Within r2SCAN, a neutral Te vacancy (next to 3 Hf) in a sheet of Hf2PtSe4Te2 (27-atom cell) (remark: doubtful) is found to have an E_vac − E_CBM of 4.77 eV.

The (1 1 0) surface plane of tetragonal Mo4Ta5Hf [P4/mmm] (9.1 Å film) was studied in SevenNet-l3i5 (machine-learned potential), where its E_surf equals 2.08 J/m².

The (0 0 1) surface plane of orthorhombic AgYSe2 [P212121] (6.8 Å film) was studied in HSE03, where its E_vac − E_CBM equals 3.76 eV.

Within r2SCAN+D3(BJ)-ATM, the (10-10) surface plane of hexagonal GaScMg [P-62m] (18.1 Å film) is found to have an E_surf of 1.64 J/m².

Within r2SCAN+SOC, a neutral S interstitial in Ba3Nb2S7 [I4/mmm] (24-atom cell) is found to have an average DOS within approximately ±0.4 eV of the Fermi level of 0.262 states/eV per atom.

hexagonal Al3PdZr2 [P63/mmc] was studied in EAM (force field) (remark: doubtful: it relaxed to a cell whose proportions differ from the given one's by over 8%; without LO-TO splitting), where its top zone-centre optical mode equals 382 cm⁻¹.

Within optB86b-vdW, the (10-10) surface plane of hexagonal RhSc6As2 [P-62m] (19.0 Å film) is found to have an average DOS within approximately ±0.2 eV of the Fermi level of 1.236 states/eV per atom.

SnGe2Si4C3 [Cm] was studied in HSE12, where its calculated energy band gap equals 0.00 eV.

S substituting for N (site 1 of 2) in monoclinic AlGa5N2As4 [Cm] (1 in 6) was studied in HSE03, where its average DOS within approximately ±0.4 eV of the Fermi level equals 0.101 states/eV per atom.

Within r2SCAN, monoclinic Ti5O [C2/c] is found to have an average DOS within approximately ±0.4 eV of the Fermi level of 0.761 states/eV per atom.

The (10-11) surface of Pt4Ag [R-3m] (4.8 Å film) was studied in vdW-DF-C09, where its average DOS within approximately ±0.2 eV of the Fermi level equals 1.439 states/eV per atom.

tetragonal Cu2Ag3 [P4mm] was studied in MS-PBEl, where its average DOS within approximately ±0.2 eV of the Fermi level equals 0.300 states/eV per atom.

Within r2SCAN, rhombohedral GaCuSr2 [R3m] is found to have a cell parameter a of 4.392 Å and a c-axis lattice parameter of 24.14 Å.

Within SevenNet-l3i5 (machine-learned potential), orthorhombic La4PAs3 [Cmmm] is found to have a B_0 of 67 GPa.

The (10-10) surface of PtAl4Si [R-3m] (3.7 Å film) was studied in N12 (remark: doubtful: it includes the strain energy of another functional's geometry), where its E_surf equals 1.50 J/m².

When undoped AlN (zinc blende, F-43m) is measured, the band gap is 5.34 eV (indirect). Within HSE06, Zn substituting for Al in zinc-blende AlN (1 in 27) is found to have a calculated maximum gap around the Fermi energy of 3.725 eV, a calculated HOMO-LUMO gap of 0.000 eV, a total spin moment per cell of 1 μ_B and a highest spin magnetic moment among all atomic sites of 0.136 μ_B.

As measured, GaP (zinc blende, F-43m) has a density of 4.138 g/cm³. Within r2SCAN, rock-salt GaP is found to have a cell parameter a of 5.115 Å, a ρ_calc of 4.997 g/cm^3, a mean distance to the closest neighbouring atom of 2.558 Å and a mean Ga–neighbor distance (6 nearest neighbors) of 2.558 Å.

Within r2SCAN+SOC, the (11-20) surface plane of trigonal Mo2WTaP4 [P3m1] (8.1 Å film) is found to have a workfunction of 4.48 eV.

Within r2SCAN, a neutral B interstitial in Sc2AlSi2 [P4/mbm] (30-atom cell, from the pure elements) is found to have a defect formation enthalpy ΔH_f of 0.98 eV.

A neutral N-site vacancy in tetragonal GaInB2N4 [I-42m] (32-atom cell) was studied in OFR2 (remark: doubtful: the moment doesn't fit the electron count, so bands are partly filled on this k-mesh), where its calculated maximum gap around the Fermi energy equals 1.158 eV and its calculated HOMO-LUMO gap equals 0.000 eV.

A neutral O-site vacancy (next to 1 Nb and 1 W) in trigonal IrWNbO9 [P3] (36-atom cell, from the pure elements) was studied in LDA (remark: doubtful: it includes the strain energy of another functional's geometry), where its defect formation enthalpy ΔH_f equals 1.44 eV.

Within r2SCAN, monoclinic Li2Cr9Si16 [C2] (middle pair) is found to have a cell parameter a of 13.26 Å, a unit cell dimension b of 7.638 Å, a c-axis lattice parameter of 7.665 Å and a minimum Li–Li separation of 3.066 Å.

Within r2SCAN, tetragonal BiMnO4 [I41/amd] is found to have a calculated energy band gap of 0.00 eV.

The (10-10) surface of TaNiSi [P-62m] (15.9 Å film) was studied in PBEsol, where its average DOS within approximately ±0.2 eV of the Fermi level equals 0.780 states/eV per atom.